Calculated properties

Q: What does r2SCAN+rVV10 give for triclinic C15H14BrNO2 [P-1]?
A: The electric field gradient (EFG) Vzz at nitrogen nuclei is -7.24 ×10²¹ V/m², the nitrogen electric field gradient (EFG) asymmetry parameter is 0.43, the N quadrupolar coupling magnitude is 3.58 MHz, the highest NQR transition frequency for N is 3.07 MHz, the electric field gradient (EFG) Vzz at bromine nuclei is 73.0 ×10²¹ V/m² and the bromine electric field gradient (EFG) asymmetry parameter is 0.11.

Q: What does r2SCAN+rVV10 give for monoclinic GeIrS3 [P21/m]?
A: The Fermi-level DOS including spin-orbit effects is 0.25 per eV per atom.

Task: estimate the r²SCAN result for orthorhombic Ba2PtAuIn4 [Amm2].
Answer: mean atoms-in-molecules (AIM) charge on Ba 1.25 e, mean atoms-in-molecules (AIM) charge on Pt -1.39 e, mean atoms-in-molecules (AIM) charge on Au -1.22 e and mean atoms-in-molecules (AIM) charge on In 0.03 e

Task: estimate the r2SCAN+U result for Ca2TaMoO6 [P21/m].
Answer: electric field gradient (EFG) Vzz at tantalum nuclei 25.5 ×10²¹ V/m², tantalum electric field gradient (EFG) asymmetry parameter 0.05, Ta quadrupolar coupling magnitude 1957 MHz, highest NQR transition frequency for Ta 419 MHz, electric field gradient (EFG) Vzz at molybdenum nuclei -10.0 ×10²¹ V/m² and molybdenum electric field gradient (EFG) asymmetry parameter 0.07

Task: estimate the r²SCAN result for hexagonal Pd2ZrIn [P63/mmc].
Answer: n(Pd 4d) per atom summed over filled states 9.2, normalized first moment of the occupied Pd 4d projected density of states about EF -3.49 eV, n(Zr 4d) per atom summed over filled states 2.8, normalized first moment of the occupied Zr 4d projected density of states about EF -2.27 eV, n(In 5s) per atom summed over filled states 1.2 and normalized first moment of the occupied In 5s projected density of states about EF -6.15 eV

Task: estimate the r²SCAN result for cubic La2Rh2O7 [Fd-3m].
Answer: Curie point Tc 152 K, mean-field ordering temperature 275 K, θCW 275 K and magnon bandwidth W 200 meV

Q: What does HSE06 give for orthorhombic MnSbS2Cl [Pnma]?
A: The theoretical Eg is 2.55 eV.

Task: estimate the r²SCAN result for orthorhombic Ba7Sn3N2 [Cmmm].
Answer: αs (opaque sample) 59 %, visible light transmittance of a 10 nm film 35 %, hyperbolic bandwidth 0.00 eV and avg. Im ε_inter for λ from 800 to 2500 nm 10